WC (P-6m2), Y migration by the vacancy mechanism, on W's site, paired with a vacancy of W
functional: r²SCAN
remark: this method missed its lab check; may not be converged with the cell's size
activation energy of diffusion at a fixed vacancy concentration: 2.79 eV

molybdenum mononitride (Pnma), vacancy-assisted Pd migration, Mo-site substitution plus Mo vacancy, b < c < a cell convention
functional: RPBE on r2SCAN geometries
remark: the same calculation in r2SCAN missed its lab check; the perfect host can distort, which makes this less sure; a structure wasn't relaxed in its final electronic state
activation energy of diffusion at a fixed vacancy concentration: 2.24 eV

Ru2Al3 (I4/mmm), vacancy-assisted Mg migration, occupying the Ru lattice site, associated with a missing Ru atom
functional: optB86b-vdW on r2SCAN geometries
remark: the same calculation in r2SCAN missed its lab check; an upper bound
activation energy of diffusion at a fixed vacancy concentration: 2.71 eV

rhodium aluminide (Pm-3m), vacancy-assisted vanadium migration, occupying the Al lattice site, associated with a missing Al atom
functional: PBEsol on r2SCAN geometries
remark: the same calculation in r2SCAN missed its lab check
activation energy of diffusion at a fixed vacancy concentration: 2.83 eV

niobium mononitride (P-6m2), vacancy-assisted Zn migration, occupying the N lattice site, associated with a missing N atom
functional: optB86b-vdW on r2SCAN geometries
remark: the same calculation in r2SCAN missed its lab check
activation energy of diffusion at a fixed vacancy concentration: 2.25 eV

hafnium monocarbide (Fm-3m), vacancy-assisted Fe migration, occupying the C lattice site, associated with a missing C atom
functional: optB86b-vdW on r2SCAN geometries
remark: the same calculation in r2SCAN missed its lab check
activation energy of diffusion at a fixed vacancy concentration: 2.18 eV

divanadium nitride (P-31m), vacancy-assisted Pt migration, occupying the V lattice site, associated with a missing V atom
functional: RPBE on r2SCAN geometries
remark: the same calculation in r2SCAN missed its lab check
activation energy of diffusion at a fixed vacancy concentration: 2.04 eV

dinickel silicide (Pnma), vacancy-assisted Sn migration, Ni-site species + V_Ni pair, cell setting with b < a < c
functional: r²SCAN
remark: this method missed its lab check; an upper bound
activation energy of diffusion at a fixed vacancy concentration: 0.89 eV

IrAl (Pm-3m), vacancy-assisted Sc migration, occupying the Al lattice site, associated with a missing Al atom
functional: optB86b-vdW on r2SCAN geometries
remark: the same calculation in r2SCAN missed its lab check
activation energy of diffusion at a fixed vacancy concentration: 2.99 eV

copper dialuminide (I4/mcm), vacancy-assisted La migration, occupying the Al lattice site, associated with a missing Al atom
functional: PBEsol on r2SCAN geometries
remark: the same calculation in r2SCAN missed its lab check; an upper bound
activation energy of diffusion at a fixed vacancy concentration: 0.48 eV

niobium diboride (P6/mmm), vacancy-assisted Y migration, occupying the Nb lattice site, associated with a missing Nb atom
functional: PBEsol on r2SCAN geometries
remark: the same calculation in r2SCAN missed its lab check
activation energy of diffusion at a fixed vacancy concentration: 6.30 eV

zirconium disilicide (Cmcm), vacancy-assisted Sc migration, substitutional on the Zr site, bound to V_Zr, lattice parameters c < a < b
functional: r²SCAN
remark: this method missed its lab check
activation energy of diffusion at a fixed vacancy concentration: 5.07 eV

ruthenium monosilicide (Pm-3m), vacancy-assisted vanadium migration, occupying the Ru lattice site, associated with a missing Ru atom
functional: RPBE on r2SCAN geometries
remark: the same calculation in r2SCAN missed its lab check; an upper bound
activation energy of diffusion at a fixed vacancy concentration: 3.06 eV

niobium disilicide (P6_222), vacancy-assisted Al migration, occupying the Si lattice site, associated with a missing Si atom
functional: optB86b-vdW on r2SCAN geometries
remark: the same calculation in r2SCAN missed its lab check
activation energy of diffusion at a fixed vacancy concentration: 0.75 eV

ScAl (Pm-3m), vacancy-assisted Os migration, occupying the Al lattice site, associated with a missing Al atom
functional: RPBE on r2SCAN geometries
remark: the same calculation in r2SCAN missed its lab check
activation energy of diffusion at a fixed vacancy concentration: 2.50 eV

titanium mononitride (Fm-3m), vacancy-assisted Sb migration, occupying the Ti lattice site, associated with a missing Ti atom
functional: RPBE on r2SCAN geometries
remark: the same calculation in r2SCAN missed its lab check
activation energy of diffusion at a fixed vacancy concentration: 3.04 eV

hafnium mononitride (Fm-3m), vacancy-assisted Fe migration, occupying the N lattice site, associated with a missing N atom
functional: optB86b-vdW on r2SCAN geometries
remark: the same calculation in r2SCAN missed its lab check
activation energy of diffusion at a fixed vacancy concentration: 2.66 eV

rhodium silicide (Pnma), vacancy-assisted Mo migration, Rh-site species + V_Rh pair, cell setting with b < a < c
functional: r²SCAN
remark: this method missed its lab check; an upper bound
activation energy of diffusion at a fixed vacancy concentration: 2.61 eV

HfB2 (P6/mmm), Ta migration by the vacancy mechanism, on Hf's site, paired with a vacancy of Hf
functional: RPBE on r2SCAN geometries
remark: the same calculation in r2SCAN missed its lab check; may not be converged with the cell's size
activation energy of diffusion at a fixed vacancy concentration: 6.69 eV